Task: estimate the DFT (r2SCAN) result for Y4AuAl3 (space group #123).
Answer: mean atomic volume 23.4 Å3/atom

Task: estimate the hybrid DFT (HSE06) result for K5NaBr6 (space group #12).
Answer: computed bandgap 5.59 eV